Computed values

Within r²SCAN+rVV10, the reaction Hf(MeCp)2Me(OMe) → Hf(MeCp)2(OMe)* + Me* (Hf(MeCp)2Me(OMe) = methoxo(methyl)bis(methylcyclopentadienyl)hafnium) on clean NiAl(110) surface (cell footprint 0.92 nm²) is found to have a Bader charge of the reacting Ni atom at the transition state of -1.32 e, a Bader charge of the reacting Hf atom at the transition state of 2.08 e and a Bader charge of the reacting C atom at the transition state of -0.30 e.